Within HSE06, ReZn4N5 (I-4) is found to have a theoretical direct band gap of 2.53 eV, a theoretical E_gap with SO coupling of 2.52 eV, a D_calc of 6.98 g/cm^3 and an energy above the lowest-energy combination of other phases of 9 meV atom⁻¹. Within HSE06, Rb3RhIrI9 (P-6m2) is found to have a theoretical direct band gap of 1.87 eV and a theoretical E_gap with SO coupling of 1.62 eV. Within HSE06, Hf3Lu2N6 (C2/m) is found to have a theoretical direct band gap of 2.01 eV and a theoretical E_gap with SO coupling of 1.36 eV. Ga2CuAsTe2 (I-4m2) was studied in HSE06, where its theoretical direct band gap equals 0.93 eV and its theoretical E_gap with SO coupling equals 0.74 eV.